Simulation summary

Task: estimate the PBEsol result for intermetallic AgPt<sub>3</sub>Cu<sub>2</sub>Al<sub>2</sub> in Fmmm, #69 (remark: doubtful: the cell and its end members may not have kept one structure).
Answer: mixing enthalpy with respect to P4/mmm Pt<sub>2</sub>CuAl and P4/mmm Ag<sub>2</sub>CuAl -1.593 meV atom⁻¹